- In2GaPAs2 (P1), neutral Ga vacancy, 36-atom cell, from the pure elements: DFT-r2SCAN E_f 4.08 eV
- NaGeP (#186), neutral vacancy on the P sublattice, vs. pure elements, 24 atoms/cell: DFT-HSE06 (remark: doubtful: it includes the strain energy of another functional's geometry) E_f 1.96 eV
- KNiRhCl6 (P312), neutral Cl vacancy, 27-atom cell, from the pure elements: DFT-PBEsol E_f 2.30 eV
- LuRhSn intermetallic (#157), neutral Lu on the Rh site (next to 6 Lu and 3 Sn), vs. pure elements, 27 atoms/cell: optB88-vdW (remark: doubtful: it includes the strain energy of another functional's geometry) E_f 2.92 eV
- ordered WS₀.₅Se₁.₅ (#156), neutral vacancy on the W sublattice (site 1 of 4), vs. pure elements, 48 atoms/cell: DFT (LDA) (remark: doubtful: it includes the strain energy of another functional's geometry) E_f 5.02 eV
- calcium rhodium aluminum silicide Ca₂Rh₃AlSi₄ (#115), neutral vacancy on the Ca sublattice, vs. pure elements, 30 atoms/cell: DFT-PBEsol E_f 3.60 eV
- FeCoNiAl intermetallic (#216), neutral Ni on the Al site, vs. pure elements, 32 atoms/cell: DFT-HSE06 (remark: doubtful: it includes the strain energy of another functional's geometry) E_f 1.43 eV
- V₁₁Fe intermetallic (#12), neutral vacancy on the vanadium sublattice (site 2 of 5), 24-site supercell, μ_Fe at the Fe-rich limit: DFT-HSE06 (remark: doubtful: it includes the strain energy of another functional's geometry) E_f 2.93 eV
- Ca₆Pd₅Ag intermetallic (#65), neutral vacancy on the Pd sublattice (site 3 of 3), vs. pure elements, 36 atoms/cell: optB88-vdW (remark: doubtful: it includes the strain energy of another functional's geometry) E_f 1.52 eV
- PtHf₃S₄Se₄ (#8), neutral vacancy on the Se sublattice (site 3 of 4), vs. pure elements, 24 atoms/cell: PET-OMAD-S+D3(BJ) (machine-learned potential) E_f 1.98 eV
- ordered Mg₀.₅Zn₀.₅S₀.₅Se₀.₅ (#186), neutral Mg on the Zn site, vs. pure elements, 32 atoms/cell: DFT-r2SCAN E_f -1.21 eV
- platinum silver telluride Pt₂AgTe₃ (#164), neutral Te interstitial, vs. pure elements, 36 atoms/cell: r²SCAN+SOC (remark: doubtful: it includes the strain energy of another functional's geometry) E_f 0.67 eV
- PdCuAl₂ intermetallic (#123), neutral Cu on the Pd site, vs. pure elements, 32 atoms/cell: DFT-PBEsol E_f 1.50 eV
- K2Li2HfSe4 (C2/m), neutral Se vacancy (3-fold site), 27-atom cell, from the pure elements: DFT-r2SCAN E_f 4.24 eV
- hafnium zirconium cobalt silicide Hf₂ZrCo₄Si₄ (#71), neutral H in an interstitial position, vs. pure elements, 33 atoms/cell: DFT-r2SCAN E_f 0.13 eV
- Ca₄ZnAl intermetallic (#123), neutral Al on the Zn site, vs. pure elements, 24 atoms/cell: DFT (LDA) (remark: doubtful: it includes the strain energy of another functional's geometry) E_f 0.00 eV
- PtSTe (#12), neutral S on the Te site, vs. pure elements, 36 atoms/cell: rVV10 E_f -0.01 eV
- ordered Hf₀.₂₅Zr₀.₇₅S₀.₂₅Te₁.₇₅ (#156), neutral Zr on the Te site (site 4 of 7), vs. pure elements, 48 atoms/cell: r²SCAN+D3(BJ) (remark: doubtful: it includes the strain energy of another functional's geometry) E_f 3.40 eV
- Ag9Al2Sn (P4/mmm), neutral C interstitial, 24-atom cell, from the pure elements: DFT-PBEsol E_f 2.97 eV
- La₆RhSn₂ intermetallic (#157), neutral H in an interstitial position, vs. pure elements, 27 atoms/cell: DFT-HSE06 (remark: doubtful: it includes the strain energy of another functional's geometry) E_f -1.03 eV
- Ti4CuAl (P4/mmm), neutral Ti vacancy (next to 4 Al and 8 Ti), 24-atom cell, from the pure elements: MACE-MPA-0 (machine-learned potential) E_f 2.40 eV
- Ir₃Pt intermetallic (#123), neutral vacancy on the Ir sublattice (next to 12 Ir), 48-site supercell, μ_Ir at the Ir-rich limit: DFT-r2SCAN E_f 1.67 eV
- ordered TiFeRhGa₀.₅Al₀.₅ (#115), neutral vacancy on the Ti sublattice (site 2 of 2), vs. pure elements, 32 atoms/cell: DFT-PBEsol (remark: doubtful) E_f 4.51 eV
- BaLaAuTe3 (Cmcm), neutral Te-on-Au antisite, 36-atom cell, from the pure elements: PET-OMAD-S (machine-learned potential) E_f 1.05 eV
- TiTaWRu (P4mm), neutral Ti vacancy, 32-atom cell, from the pure elements: DFT-PBEsol E_f 4.67 eV
- ordered In₀.₂₅Al₀.₇₅P₀.₇₅As₀.₂₅ (#8), neutral vacancy on the In sublattice, vs. pure elements, 48 atoms/cell: revTPSS (remark: doubtful: it includes the strain energy of another functional's geometry) E_f 4.03 eV
- Sc₂GeSe₄ (#160), neutral vacancy on the Sc sublattice (site 2 of 2), vs. pure elements, 28 atoms/cell: HSE06+D3(BJ) (remark: doubtful: it includes the strain energy of another functional's geometry) E_f 5.37 eV
- MoPt2SiGe2 (Pmc21), neutral Ge vacancy (next to 2 Ge, 1 Mo and 5 Pt), 24-atom cell, from the pure elements: PET-OMAD-S (machine-learned potential) E_f 2.18 eV
- barium beryllium nitride BaBe₂N₂ (#140), neutral Be interstitial, vs. pure elements, 30 atoms/cell: DFT-r2SCAN E_f 2.94 eV
- Y₄As₃Te (#47), neutral vacancy on the Y sublattice (site 2 of 3), vs. pure elements, 32 atoms/cell: DFT (LDA) (remark: doubtful: it includes the strain energy of another functional's geometry) E_f 4.19 eV
- V₆Mo₅Ir intermetallic (#71), neutral Mo on the vanadium site (8-fold site), vs. pure elements, 24 atoms/cell: MACE-MPA-0 (machine-learned potential) E_f 0.41 eV
- Au₄Ga₃Sn₃ intermetallic (#156), neutral vacancy on the Sn sublattice (site 3 of 3), vs. pure elements, 40 atoms/cell: r²SCAN+SOC (remark: doubtful: it includes the strain energy of another functional's geometry) E_f 0.80 eV